Simulation summary

TiMoPd6 (space group Pmm2), neutral Ti vacancy, 32-atom cell | HSE | density of states within about 0.4 eV of the Fermi level: 0.509 states/eV per atom
K3H2F (1 0 0) surface (space group Immm, No. 71), 5.8 Å film | r²SCAN | electron affinity: 0.4 eV
H3SBr (space group R3m, No. 160), point defect V_H×, 35-atom cell, from the pure elements | HSE06+D3(BJ) (remark: doubtful: it includes the strain energy of another functional's geometry) | formation energy: 1.4 eV
Si7C4Ge3 (space group P1, No. 1), point defect P_C (site 1 of 4), 1 in 8 | HSE (remark: doubtful: the cell isn't fully relaxed) | substitution energy: 0.9 eV
Cd5SSe2Te2 (space group Cm, No. 8) | r²SCAN+D4 | mean electron effective mass: 0.10 m_e
K2PtAs2 (space group C2/c, No. 15), point defect V_Pt×, 30-atom cell | r²SCAN | mean outward shift of the defect site's first shell of neighbours: -0.394 Å | largest shift of a host atom: 0.844 Å
A15 Nb3In, point defect Zr_Nb, 1 in 24 | r²SCAN | substitution energy: -0.2 eV
CuSn2GaO4 (1 0 0) surface (space group C2/m, No. 12), 5.6 Å film | HISS | calculated smallest direct gap: 3.773 eV